Simulation summary

At the HSE level, S on N's site next to a vacancy of Ga in wurtzite GaN [P63mc] (charge +1, spin 3/2, about C3v symmetry, nucleus: Ga with 4 N at 1.93 to 1.94 Å, 1.94 Å from the atom with the most spin, mean of 3 alike) (remark: the ground state is unsure) shows a nuclear quadrupole coupling constant (NQCC) of gallium-69 of 11.0 MHz, an EFG asymmetry parameter η of 0.16, a Voronoi spin population of the atom of -0.001 electrons, a s-projected spin magnetization within the atom's PAW sphere of -0.005 electrons, a p-orbital spin population in the atom's PAW sphere of -0.009 electrons and an atomic d spin population ρd (PAW sphere) of 0.010 electrons.

At the HSE level, a complex of Be at the Ga position and Si at the Ga position in beta-Ga₂O₃ [No. 12] (charge +1, spin 1/2, on the Ga site with 4 O at a mean 1.84 Å and the Ga site with 4 O at a mean 1.84 Å, about Cs symmetry, nucleus: Ga with 6 O at 1.90 to 2.06 Å, 2.06 Å from the atom with the most spin, mean of 2 alike) shows a nuclear quadrupole coupling constant (NQCC) of gallium-69 of -18.8 MHz, an EFG asymmetry parameter η of 0.48, a Voronoi spin population of the atom of -0.007 electrons, a s-projected spin magnetization within the atom's PAW sphere of -0.003 electrons and a p-orbital spin population in the atom's PAW sphere of -0.006 electrons.